tetragonal Mg2CdZnSe4(1 0 0) surface in #121, 14.8 Å slab by r2SCAN -> valence band maximum below the vacuum level 6.22 eV
scheelite-type CsTcO4 in I41/a, (001) surface, 10.4 Å film by HLE16 -> valence band maximum below the vacuum level 9.14 eV
trigonal MoZnInF6(11-20) surface in #149, 5.5 Å slab by PBEsol -> valence band maximum below the vacuum level 4.78 eV
Al2NP in Cm, (010) surface, 5.2 Å film by HISS -> valence band maximum below the vacuum level 6.03 eV
Ga3Al2N2Sb3 in Cm, (010) surface, 3.8 Å film by LDA -> valence band maximum below the vacuum level 5.35 eV
Ca2WO5 in C2, (001) surface, 5.4 Å film by PBEsol -> valence band maximum below the vacuum level 5.11 eV
KCdBiCl6 in P312, (11-20) surface, 13.8 Å film by HSE12s -> valence band maximum below the vacuum level 8.00 eV
rhombohedral SrMgSe2(10-10) surface in #166, 9.5 Å slab by r²SCAN+SOC (remark: doubtful: the cells may differ in a second way, such as a distortion that only some of them made, so their differences needn't come from the stated change) -> valence band maximum below the vacuum level 4.45 eV
monoclinic Bi3GaO6(0 0 1) surface in #14, 4.1 Å slab by HSE06 (remark: doubtful: the cell's symmetry or starting geometry may have kept it from a lower structure) -> valence band maximum below the vacuum level 5.34 eV
monoclinic Li2Ba2ZrS5(0 1 0) surface in #12, 6.0 Å slab by mTASK -> valence band maximum below the vacuum level 4.40 eV
orthorhombic IrPTe(0 0 1) surface in #61, 6.1 Å slab by rev-vdW-DF2 -> valence band maximum below the vacuum level 5.24 eV
tetragonal KAuC2(1 1 0) surface in #123, 14.9 Å slab by HSE06 -> valence band maximum below the vacuum level 5.56 eV
monoclinic Pb2CdSeTe2(1 1 0) surface in #12, 8.3 Å slab by LDA -> valence band maximum below the vacuum level 5.02 eV
RbPS3 in Immm, (110) surface, 10.7 Å film by LDA -> valence band maximum below the vacuum level 5.17 eV
BaHfAs2 in R-3m, (11-20) surface, 8.0 Å film by mBEEF -> valence band maximum below the vacuum level 3.55 eV
orthorhombic SrYAgSTe2(0 1 0) surface in #63, 14.3 Å slab by HSE06 -> valence band maximum below the vacuum level 3.88 eV
monoclinic Al4GaP3As2(0 1 0) surface in #8, 7.8 Å slab by PBEsol -> valence band maximum below the vacuum level 5.53 eV
hexagonal YH3O3 in P63/m, (0001) surface, 7.0 Å film by vdW-DF3-opt1 -> valence band maximum below the vacuum level 5.73 eV
rhombohedral silver indium selenide (AgInSe2) in #160, (11-20) surface, 4.3 Å slab by r²SCAN+D3(BJ) -> valence band maximum below the vacuum level 6.05 eV
tetragonal CsAgBr2(1 0 0) surface in #129, 10.4 Å slab by r²SCAN+rVV10 -> valence band maximum below the vacuum level 5.65 eV
rhombohedral LiErS2(11-20) surface in #166, 3.9 Å slab by PBEsol+SOC -> valence band maximum below the vacuum level 5.38 eV
orthorhombic AgS2 in #69, nanosheet, number of layers: 2 by r²SCAN+rVV10 -> valence band maximum below the vacuum level 5.52 eV
orthorhombic CaSn2S5 in #59, nanosheet, number of layers: 3 by optB88-vdW -> valence band maximum below the vacuum level 6.59 eV
Sb3AsS6, nanosheet by r2SCAN (remark: doubtful: it relaxed to a cell whose proportions differ from the given one's by over 8%) -> valence band maximum below the vacuum level 5.74 eV